amorphous SiO2 surface bearing 4.1 OH groups per nm², reaction O-H* + MoOCl4 → O-MoOCl3* + HCl at a full inhibitor layer of acetic acid (bound by AcOH + OH* → C2H3O2* + H2O; 3.4 per nm²), less one molecule per cell,, in-plane cell area 1.45 nm², pressure of the gas 10 Pa / transition-state theory on r2SCAN+rVV10 (remark: not checked against measurements; one patch of a glass that a learned potential made; the slab has a lower form; with estimated vibrations) / Arrhenius activation energy of the reaction from the adsorbed state (400 °C) 1.18 eV / log10 of the prefactor of the reaction from the adsorbed state in s⁻¹ (400 °C) 13.2 / log10 of the rate constant of the reaction from the adsorbed state in s⁻¹ (400 °C) 4.4 / log10 of the reverse rate constant in s⁻¹ (400 °C) 7.2 / log10 of the reaction probability per collision (400 °C) -5.8
amorphous Si3N4 with 4.3 NH2 and 4.3 NH per nm², reaction N-H* + Ru(EtCp)2 → N-Ru(EtCp)* + EtCpH (Ru(EtCp)2 = bis(ethylcyclopentadienyl)ruthenium) at a full inhibitor layer of benzotriazole (bound by benzotriazole + NH2* → C6H4N3* + NH3; 3.4 per nm²), less one molecule per cell,, 1.16 nm² cell, gas at 10 Pa / transition-state theory on HSE06-D3(BJ)//r2SCAN+rVV10 (remark: not checked against measurements; its edge-sharing tetrahedra may be unusually reactive; one patch of a glass that a learned potential made; the slab has a lower form; with estimated vibrations) / Arrhenius activation energy of the reaction from the adsorbed state (250 °C) 3.04 eV / log10 of the rate constant of the reaction from the adsorbed state in s⁻¹ (250 °C) -16.3 / log10 of the reverse rate constant in s⁻¹ (250 °C) 5.7 / Arrhenius activation energy of desorption of the gaseous product (250 °C) 0.58 eV / log10 of the rate constant of desorption of the gaseous product in s⁻¹ (250 °C) 12.8 / log10 of the reaction probability per collision (250 °C) -24.9